At the PBEsol + Landauer transport level, the asymmetric 52.2° grain boundary (3 -4 0)/(2 -11 10) (Σ75) in CsCl-type RuAl (remark: the same calculation in r2SCAN missed its lab check on pure metals' clean boundaries) shows an ASR (area-specific resistance) of 1.28 fΩ m², a 1 − T̄ for electrons incident from the (3 -4 0) grain (T̄ = mean transmission probability) of 63.5 %, a 1 − T̄ for electrons incident from the (2 -11 10) grain (T̄ = mean transmission probability) of 63.6 % and a conductance per area from the Landauer formula of 0.4970 ×10¹⁵ S/m². At the PBEsol + Landauer transport level, the (1 0 1)//(1 -1 0) asymmetric boundary (80°) in MnP-structured NiSi (remark: the same calculation in r2SCAN missed its lab check on pure metals' clean boundaries; may not be converged) shows an ASR (area-specific resistance) of 2.04 fΩ m², a 1 − T̄ for electrons incident from the (1 0 1) grain (T̄ = mean transmission probability) of 56.7 %, a 1 − T̄ for electrons incident from the (1 -1 0) grain (T̄ = mean transmission probability) of 55.0 % and a conductance per area from the Landauer formula of 0.2743 ×10¹⁵ S/m². At the PBEsol + Landauer transport level, a contact between two (110) faces of MoSi2 in the C11b structure separated by 11.3 fluorine atoms per square nanometre (bottom-up layer sequence, 0° between close-packed rows) (remark: the same calculation in r2SCAN missed its lab check on sharp joins of pure metals; an idealized interface; sensitive to the cell, as the crystal has few channels) shows an ASR (area-specific resistance) of 409 fΩ m², a ⟨R⟩, average electron reflection probability of 98.0 % and a conductance per area from the Landauer formula of 0.002397 ×10¹⁵ S/m². According to PBEsol + Landauer transport, the rock-salt TiN(001) / bcc W(110) junction (listed from the bottom up, matched at 12:15 surface cells, strained by up to 1.7%, each crystal's close-packed rows turned from the last one's by 8°) (remark: the same calculation in r2SCAN missed its lab check on sharp joins of pure metals; an idealized interface) has an ASR (area-specific resistance) of 1.54 fΩ m², a mean electron reflection coefficient for incidence from the bottom TiN layer of 64.9 %, a 1 − T̄ for electrons incident from the upper W (T̄ = mean transmission probability) of 55.8 % and a conductance per area from the Landauer formula of 0.3922 ×10¹⁵ S/m². According to LAK + Landauer transport, the asymmetric 48.6° grain boundary (2 -5 0)/(-14 -1 8) (Σ87) in fcc Rh (remark: the same calculation in r2SCAN missed its lab check) has an ASR (area-specific resistance) of 0.426 fΩ m², a ⟨R⟩, average electron reflection probability of 50.2 % and a conductance per area from the Landauer formula of 1.180 ×10¹⁵ S/m². According to PBEsol with spin–orbit coupling + Landauer transport, the bcc W(110) / Mo-terminated A15 Mo3Si(001) junction (sequence from the lowest layer up, 20:6 near-coincidence of surface cells, strains within 1.7%, 10° rotation between one crystal's close-packed rows and the next's) (remark: the same calculation in r2SCAN missed its lab check on sharp joins of pure metals; an idealized interface; may not be converged; a lower structure may exist) has an ASR (area-specific resistance) of 1.81 fΩ m², an average reflection probability R for electrons incident from the lower W side of 57.3 %, a mean interface reflection probability for electrons from the upper Mo3Si of 59.0 % and a conductance per area from the Landauer formula of 0.3218 ×10¹⁵ S/m². According to LAK + Landauer transport, the (-1 -1 0)//(-1 0 1) asymmetric boundary (95°) in FeB-structured TiSi (remark: the same calculation in r2SCAN missed its lab check on pure metals' clean boundaries; may depend on the cell's size; may not be converged) has an ASR (area-specific resistance) of 5.94 fΩ m², a 1 − T̄ for electrons incident from the (-1 -1 0) grain (T̄ = mean transmission probability) of 59.3 %, a 1 − T̄ for electrons incident from the (-1 0 1) grain (T̄ = mean transmission probability) of 57.5 % and a conductance per area from the Landauer formula of 0.09838 ×10¹⁵ S/m². According to PBEsol + Landauer transport, the contact between the (110) face of body-centered cubic molybdenum and the (001) face of CoSi in the B20 structure (sequence from the lowest layer up, 8:3 near-coincidence of surface cells, strains within 2.2%, 10° rotation between one crystal's close-packed rows and the next's) (remark: the same calculation in r2SCAN missed its lab check on sharp joins of pure metals; an idealized interface; sensitive to the cell, as the crystal has few channels; its magnetic state is unsure) has an ASR (area-specific resistance) of 20.2 fΩ m², an average reflection probability R for electrons incident from the lower Mo side of 97.0 %, a mean interface reflection probability for electrons from the upper CoSi of 50.2 % and a conductance per area from the Landauer formula of 0.03647 ×10¹⁵ S/m². At the PBEsol with spin–orbit coupling + Landauer transport level, the Σ9 (110) twist grain boundary in bcc Ta (remark: the same calculation in r2SCAN missed its lab check; may include another fault beside the boundary) shows an ASR (area-specific resistance) of 0.995 fΩ m², a ⟨R⟩, average electron reflection probability of 63.5 % and a conductance per area from the Landauer formula of 0.6382 ×10¹⁵ S/m². According to PBEsol + Landauer transport, the N-terminated rock-salt TaN(111) / fcc Rh(111) junction (listed from the bottom up, matched at 3:4 surface cells, strained by up to 0.1%, each crystal's close-packed rows turned from the last one's by 30°) (remark: the same calculation in r2SCAN missed its lab check on sharp joins of pure metals; an idealized interface; a lower structure may exist) has an ASR (area-specific resistance) of 1.78 fΩ m², a mean electron reflection coefficient for incidence from the bottom TaN layer of 74.2 %, a 1 − T̄ for electrons incident from the upper Rh (T̄ = mean transmission probability) of 80.2 % and a conductance per area from the Landauer formula of 0.4347 ×10¹⁵ S/m². According to PBEsol + Landauer transport, the Σ15 (5-12)[11-2] symmetric tilt grain boundary in fcc Cu (remark: the same calculation in r2SCAN missed its lab check) has an ASR (area-specific resistance) of 0.127 fΩ m², a ⟨R⟩, average electron reflection probability of 12.7 % and a conductance per area from the Landauer formula of 0.9998 ×10¹⁵ S/m². At the PBEsol + Landauer transport level, the asymmetric 38.8° grain boundary (-8 -11 10)/(16 -5 -2) (Σ95) in fcc Ir (remark: the same calculation in r2SCAN missed its lab check) shows an ASR (area-specific resistance) of 0.639 fΩ m², a 1 − T̄ for electrons incident from the (-8 -11 10) grain (T̄ = mean transmission probability) of 54.5 %, a 1 − T̄ for electrons incident from the (16 -5 -2) grain (T̄ = mean transmission probability) of 57.4 % and a conductance per area from the Landauer formula of 0.8758 ×10¹⁵ S/m².